First-principles data

We ran optB88-vdW on HfMo3N6Nb2 (P-62m, hexagonal) (remark: doubtful: it includes the strain energy of another functional's geometry) and found that its mixing enthalpy with respect to P-6m2 NbMoN2 and P-6m2 HfMoN2 is -16.64 meV per atom.